cubic Sr2CoPO6 [Fm-3m] was studied in PBEsol+SOC, where its D(E) averaged from about 0.2 eV below to about 0.2 eV above EF equals 0.381 states/eV per atom, its maximum local spin moment equals 2.808 μ_B and its largest magnitude of the atomic orbital moment μL equals 0.128 μ_B.

orthorhombic ScSiGe [Cmcm] was studied in SOGGA (remark: doubtful), where its D(E) averaged from about 0.2 eV below to about 0.2 eV above EF equals 0.378 states/eV per atom.

Within r2SCAN, Sc3Cd2In [P4/mmm] is found to have a D(E) averaged from about 0.2 eV below to about 0.2 eV above EF of 0.845 states/eV per atom.

Within PBEsol, tetragonal Nb3Co4Al [P4/mmm] is found to have a D(E) averaged from about 0.2 eV below to about 0.2 eV above EF of 0.673 states/eV per atom.

tetragonal CuTi2Sb3 [P-4m2] (+5.4% shear deformation between [100] and [001]) was studied in LDA, where its D(E) averaged from about 0.2 eV below to about 0.2 eV above EF equals 0.771 states/eV per atom, its ΔE vs. the undeformed cell equals 8.955 meV atom⁻¹ and its shear stress equals 2.804 GPa.

monoclinic Mo2TiSe3Te3 [Cm] (at the lattice parameters of Hf2TiSe3Te3) was studied in rev-vdW-DF2, where its D(E) averaged from about 0.2 eV below to about 0.2 eV above EF equals 0.548 states/eV per atom.

monoclinic La4TiAsTe2 [P2/m] was studied in r2SCAN, where its D(E) averaged from about 0.2 eV below to about 0.2 eV above EF equals 0.550 states/eV per atom, its spin polarization near EF equals -2.27 % and its maximum local spin moment equals 2.603 μ_B.

Sc5P4Sb [R-3m] (on the lattice of Y5P4Sb) was studied in MGGAC, where its D(E) averaged from about 0.2 eV below to about 0.2 eV above EF equals 0.178 states/eV per atom.

Within PBEsol, orthorhombic AgScInAl [Pmmm] (+0.75% uniaxial deformation along [010]) is found to have a D(E) averaged from about 0.2 eV below to about 0.2 eV above EF of 0.528 states/eV per atom, a ⟨vF⟩ of 6.038 10⁵ m/s, a ΔE vs. the undeformed cell of 0.316 meV atom⁻¹ and a uniaxial normal stress (compression negative) of 0.787 GPa.

NaCl-type CoN was studied in PBEsol, where its D(E) averaged from about 0.2 eV below to about 0.2 eV above EF equals 1.445 states/eV per atom, its ⟨vF⟩ equals 2.013 10⁵ m/s, its spin polarization near EF equals -37.37 %, its maximum local spin moment equals 0.198 μ_B and its total energy per atom referenced to the zinc-blende (B3) structure equals 356.8 meV atom⁻¹.

Within optPBE-vdW, hexagonal HgBeP [P63/mmc] is found to have a D(E) averaged from about 0.2 eV below to about 0.2 eV above EF of 0.356 states/eV per atom.

TaCo2 [I4/mmm] was studied in PBEsol+SOC, where its D(E) averaged from about 0.2 eV below to about 0.2 eV above EF equals 1.790 states/eV per atom, its maximum local spin moment equals 1.062 μ_B and its largest magnitude of the atomic orbital moment μL equals 0.087 μ_B.